Crystal  Space group  Case  Method  Result
KBrF6  R-3m  holes  HSE06 with spin–orbit coupling  Seebeck coefficient at 900 K and a carrier concentration of 1e+18 cm⁻³ 815 μV/K; Seebeck coefficient at 900 K and a carrier concentration of 1e+19 cm⁻³ 617 μV/K; Seebeck coefficient at 900 K and a carrier concentration of 1e+20 cm⁻³ 418 μV/K; Seebeck coefficient at 900 K and a carrier concentration of 1e+21 cm⁻³ 220 μV/K
skippenite (Bi2TeSe2)  -  -  r2SCAN+rVV10 and r2SCAN  centre of the most intense infrared absorption band 65 cm⁻¹; integrated molar absorption coefficient of the strongest IR band 1927 km/mol; total IR intensity 2644 km/mol; highest polar LO phonon frequency 166 cm⁻¹
Y3ScS6  R-3  at 600 K  r²SCAN  phonon thermal conductivity in the a direction inside one 100 nm grain 1.9 W/mK; intragrain lattice thermal conductivity along b for a grain size of 100 nm 1.9 W/mK; intragrain lattice thermal conductivity along c for a grain size of 100 nm 1.6 W/mK
BiRuS  P21/c  T = 300 K  r²SCAN  100 × F_cubic/F_harmonic at classical thermal displacements 13; percentage contribution of four-phonon processes to the scattering of heat-carrying phonons 2; tunnelling contribution as a percentage of thermal conductivity 0.00
AlPSe4  I222  -  r2SCAN+rVV10  vibrational Helmholtz energy A_vib at 50 K 37 meV atom⁻¹; vibrational Helmholtz energy A_vib at 100 K 31 meV atom⁻¹; vibrational Helmholtz energy A_vib at 200 K 9 meV atom⁻¹; vibrational Helmholtz energy A_vib at 298 K -23 meV atom⁻¹; vibrational Helmholtz energy A_vib at 600 K -162 meV atom⁻¹; vibrational Helmholtz energy A_vib at 1000 K -404 meV atom⁻¹
LiBrO4·3H2O  P63mc  -  r2SCAN+rVV10  ferroelectric switching barrier (upper bound) 202 meV atom⁻¹; upper limit on the depth of the polar energy well 202 meV atom⁻¹; ideal polarisation reversal field (upper limit) 147 MV/cm; energy of the nonpolar reference structure relative to the polar phase 202 meV atom⁻¹
NaBS2O8  P2/c  -  r²SCAN  total (electronic + ionic) dielectric constant 4.7
La3AsS6  Cmc21  electrons as charge carriers  r2SCAN with spin–orbit coupling  Seebeck coefficient at room temperature and a carrier concentration of 1e+18 cm⁻³ -634 μV/K; Seebeck coefficient at room temperature and a carrier concentration of 1e+19 cm⁻³ -436 μV/K; Seebeck coefficient at room temperature and a carrier concentration of 1e+20 cm⁻³ -243 μV/K; Seebeck coefficient at room temperature and a carrier concentration of 1e+21 cm⁻³ -71 μV/K